First-principles data

* one adsorbed Ti atom on an Pt(111) substrate: transition-state theory on RPBE with r²SCAN+rVV10's prefactor (remark: the same calculation in r2SCAN+rVV10 missed its lab check on barriers) rate per path of hopping in the easiest direction (25 °C) 5.5e+08 s⁻¹, rate per path of hopping in the easiest direction (100 °C) 3.3e+09 s⁻¹, rate per path of hopping in the easiest direction (250 °C) 2.5e+10 s⁻¹, rate per path of hopping in the easiest direction (400 °C) 7.9e+10 s⁻¹
* single Cu adatom on 0.25 ML I/Cu(111): transition-state theory on PBEsol with r²SCAN+rVV10's prefactor (remark: not checked against measurements; the added element's arrangement is assumed) rate per path of hopping in the easiest direction (25 °C) 2.1e+10 s⁻¹, rate per path of hopping in the easiest direction (100 °C) 5.3e+10 s⁻¹
* a single Cu adatom on one layer of pseudomorphic Al on Ru(0001): transition-state theory on r²SCAN+rVV10 (remark: not checked against measurements; the added element's arrangement is assumed) rate per path of hopping in the easiest direction (25 °C) 9.6e+10 s⁻¹
* single Rh adatom on clean tetragonal W₂N(001) (β-Mo₂N structure): transition-state theory on rev-vdW-DF2 (remark: the same calculation in r2SCAN+rVV10 missed its lab check on barriers; the surface is metastable, as it has a lower form) rate per path of hopping in the easiest direction (25 °C) 6.7e-09 s⁻¹, rate per path of hopping in the easiest direction (100 °C) 7.6e-05 s⁻¹, rate per path of hopping in the easiest direction (250 °C) 3.2 s⁻¹, rate per path of hopping in the easiest direction (400 °C) 1200 s⁻¹
* a single Ta adatom on bare AlN(10-10): transition-state theory on HSE06//r²SCAN+rVV10 with r²SCAN+rVV10's prefactor (remark: the same calculation in r2SCAN+rVV10 missed its lab check on barriers; assumes that the spin changes freely along the path) rate per path of hopping in the easiest direction (25 °C) 10 s⁻¹, rate per path of hopping in the easiest direction (100 °C) 2300 s⁻¹, rate per path of hopping in the easiest direction (250 °C) 1.1e+06 s⁻¹, rate per path of hopping in the easiest direction (400 °C) 3.4e+07 s⁻¹
* a single Cu adatom on bare cubic TaN(100), distorted: transition-state theory on rev-vdW-DF2 (remark: the same calculation in r2SCAN+rVV10 missed its lab check on barriers; the saddle is unconfirmed; a soft, vacancy-free slab, unlike the real crystal; only a scale, as the barrier is under 3 kT) rate per path of hopping in the easiest direction (100 °C) 1e+11 s⁻¹, rate per path of hopping in the easiest direction (250 °C) 2.2e+11 s⁻¹, rate per path of hopping in the easiest direction (400 °C) 3.3e+11 s⁻¹
* W adatom on a pseudomorphic monolayer of Pt on W(110): transition-state theory on PBEsol with r²SCAN+rVV10's prefactor (remark: not checked against measurements; the added element's arrangement is assumed) rate per path of hopping in the easiest direction (25 °C) 1.8e-10 s⁻¹, rate per path of hopping in the easiest direction (100 °C) 5.4e-06 s⁻¹, rate per path of hopping in the easiest direction (250 °C) 0.67 s⁻¹, rate per path of hopping in the easiest direction (400 °C) 450 s⁻¹
* single adatom of Cu on Ta(110) with one quarter of its top-layer sites taken by Ti: transition-state theory on r²SCAN+rVV10 with PBEsol's prefactor (remark: not checked against measurements; the slab's magnetism may be an artefact; the added element's arrangement is assumed) rate per path of hopping in the easiest direction (25 °C) 380000 s⁻¹, rate per path of hopping in the easiest direction (100 °C) 8.2e+06 s⁻¹, rate per path of hopping in the easiest direction (250 °C) 2.7e+08 s⁻¹, rate per path of hopping in the easiest direction (400 °C) 1.9e+09 s⁻¹
* one copper atom adsorbed on a 1T-phase HfS₂ monolayer: transition-state theory on rev-vdW-DF2 with r²SCAN+rVV10's prefactor (remark: the same calculation in r2SCAN+rVV10 missed its lab check on barriers) rate per path of hopping in the easiest direction (25 °C) 72000 s⁻¹, rate per path of hopping in the easiest direction (100 °C) 2.5e+06 s⁻¹, rate per path of hopping in the easiest direction (250 °C) 1.4e+08 s⁻¹, rate per path of hopping in the easiest direction (400 °C) 1.3e+09 s⁻¹
* one Ru atom adsorbed on two Ir monolayers grown pseudomorphically on Rh(111): transition-state theory on PBEsol (remark: not checked against measurements; functionals disagree on its spin; the added element's arrangement is assumed) rate per path of hopping in the easiest direction (25 °C) 3e+07 s⁻¹, rate per path of hopping in the easiest direction (100 °C) 2.9e+08 s⁻¹, rate per path of hopping in the easiest direction (250 °C) 4e+09 s⁻¹, rate per path of hopping in the easiest direction (400 °C) 1.7e+10 s⁻¹
* one adsorbed W atom on an Al(111) substrate: transition-state theory on RPBE (remark: the same calculation in r2SCAN+rVV10 missed its lab check on barriers; functionals disagree on its spin; the prefactor is assumed, and may be tenfold off) rate per path of hopping in the easiest direction (25 °C) 2.5e+09 s⁻¹, rate per path of hopping in the easiest direction (100 °C) 1.5e+10 s⁻¹, rate per path of hopping in the easiest direction (250 °C) 1.3e+11 s⁻¹, rate per path of hopping in the easiest direction (400 °C) 4.4e+11 s⁻¹
* one adsorbed P atom on the bare (100) surface of TiN: transition-state theory on r²SCAN+rVV10 (remark: this method missed its lab check on barriers; the program warned about an electronic state) rate per path of hopping in the easiest direction (25 °C) 2.8e-10 s⁻¹, rate per path of hopping in the easiest direction (100 °C) 8.2e-06 s⁻¹, rate per path of hopping in the easiest direction (250 °C) 1.0 s⁻¹, rate per path of hopping in the easiest direction (400 °C) 700 s⁻¹
* a single Cu adatom on Si(111), with one Cl on each top Si atom: transition-state theory on r²SCAN+rVV10 (remark: this method missed its lab check on barriers; may depend on the cell and k-mesh; only a scale, as the barrier is under 3 kT) rate per path of hopping in the easiest direction (25 °C) 1.2e+11 s⁻¹, rate per path of hopping in the easiest direction (100 °C) 2.1e+11 s⁻¹, rate per path of hopping in the easiest direction (250 °C) 3.9e+11 s⁻¹, rate per path of hopping in the easiest direction (400 °C) 5.4e+11 s⁻¹
* a single Co adatom on Ni(111) under 1.5% of biaxial compression: transition-state theory on RPBE (remark: not checked against measurements) rate per path of hopping in the easiest direction (25 °C) 7.4e+10 s⁻¹
* Ag self-adatom on Ag(100): transition-state theory on RPBE with r²SCAN+rVV10's prefactor (remark: the same calculation in r2SCAN+rVV10 missed its lab check on barriers) rate per path of hopping in the easiest direction (25 °C) 470000 s⁻¹, rate per path of hopping in the easiest direction (100 °C) 1.1e+07 s⁻¹, rate per path of hopping in the easiest direction (250 °C) 3.7e+08 s⁻¹, rate per path of hopping in the easiest direction (400 °C) 2.6e+09 s⁻¹
* a single Ru adatom on Mo(110) with Ru in a quarter of its top layer: transition-state theory on r²SCAN+rVV10 (remark: not checked against measurements; the added element's arrangement is assumed) rate per path of hopping in the easiest direction (25 °C) 0.0023 s⁻¹, rate per path of hopping in the easiest direction (100 °C) 2.3 s⁻¹, rate per path of hopping in the easiest direction (250 °C) 5900 s⁻¹, rate per path of hopping in the easiest direction (400 °C) 460000 s⁻¹
* single Rh atom adsorbed on the pristine β-Si₃N₄(0001) surface: transition-state theory on r²SCAN+rVV10 (remark: this method missed its lab check on barriers; the surface is metastable, as it has a lower form) rate per path of hopping in the easiest direction (25 °C) 2.6e-23 s⁻¹, rate per path of hopping in the easiest direction (100 °C) 3.3e-16 s⁻¹, rate per path of hopping in the easiest direction (250 °C) 4.2e-08 s⁻¹, rate per path of hopping in the easiest direction (400 °C) 0.0013 s⁻¹
* single Ru adatom on monolayer MoS2 under 1.5% of biaxial tension: transition-state theory on rev-vdW-DF2 with r²SCAN+rVV10's prefactor (remark: the same calculation in r2SCAN+rVV10 missed its lab check on barriers) rate per path of hopping in the easiest direction (25 °C) 0.0049 s⁻¹, rate per path of hopping in the easiest direction (100 °C) 5.2 s⁻¹, rate per path of hopping in the easiest direction (250 °C) 15000 s⁻¹, rate per path of hopping in the easiest direction (400 °C) 1.2e+06 s⁻¹
* one adsorbed Mo atom on an Ir(110) substrate: transition-state theory on PBEsol (remark: the same calculation in r2SCAN+rVV10 missed its lab check on barriers) rate per path of hopping in the easiest direction (25 °C) 0.0044 s⁻¹, rate per path of hopping in the easiest direction (100 °C) 3.8 s⁻¹, rate per path of hopping in the easiest direction (250 °C) 8200 s⁻¹, rate per path of hopping in the easiest direction (400 °C) 580000 s⁻¹
* individual iridium atom adsorbed on the (0001) surface of cobalt under an equibiaxial compressive strain of 1.5%: transition-state theory on RPBE (remark: not checked against measurements; only a scale, as the barrier is under 3 kT) rate per path of hopping in the easiest direction (400 °C) 1.6e+11 s⁻¹